| compound | symmetry | system | method | remark | result | measured |
|---|---|---|---|---|---|---|
| CoTi(001) surface | Cmcm | 7.9 Å thin film | HSE06 | - | work function 4.45 eV | - |
| MgO4W | C2/c | - | HSE06+D3 | - | lattice constant a 6.243 Å; lattice constant b 12.54 Å; lattice constant c 4.829 Å; density 6.191 g/cm³; mean distance to the nearest neighbour 1.846 Å; β of the conventional cell 129.4 ° | MgO4W (P2/c): density 6.89 g/cm³ |
| HgIn4P4S | R3m | point defect Se(S), 1 of 4 replaced | HSE06 | - | calculated widest gap near the Fermi level 1.130 eV; calculated gap between filled and empty levels 1.130 eV | - |
| 1T-Se2Ti | P-3m1 | point defect Sc(Ti), 1 of 9 replaced | LDA | - | density of states within about 0.4 eV of the Fermi level 0.292 states/eV per atom | - |
| Ag2In2Te3S | C2 | - | PET-MAD-S 1.6 (machine-learned potential) | - | volume 31.3 Å³ per atom | - |
| BCaCuNi3 | P6/mmm | point defect Au(Cu), 1 of 6 replaced | r2SCAN | - | density of states within about 0.4 eV of the Fermi level 0.360 states/eV per atom | - |
| RhTa5 | P4/mmm | point defect Nb(Ta) (site 2 of 3), 1 of 20 replaced | TM | - | density of states within about 0.4 eV of the Fermi level 0.837 states/eV per atom | - |
| Al4N5Sc | Cm | point defect Vac(Al)⁰ (site 1 of 4), cell size N_atoms = 50 | r2SCAN | - | net spin moment of the cell 3 μB; largest spin moment on one atom 0.623 μB | - |
| AsGa6In2Sb7 | Cm | - | r2SCAN0 | doubtful: the k-mesh, or the interpolation on it, may be too coarse | calculated widest gap near the Fermi level 0.348 eV; calculated gap between filled and empty levels 0.348 eV | - |
| TaTi5(10-10) surface | P-62m | 8.7 Å thin film | HSE06 | doubtful: it includes the strain energy of another functional's geometry | surface energy 2.19 J/m² | - |
| CrCsF6Mn | P312 | point defect Li(i)⁰, 27-atom cell, μ_i = μ_i(pure element) | rSCAN | doubtful: it includes the strain energy of another functional's geometry | defect formation energy -1.17 eV | - |
| MoSiZr(001) surface | Pnma | 4.1 Å thin film | MS-B86bl | - | calculated band gap 0.00 eV | - |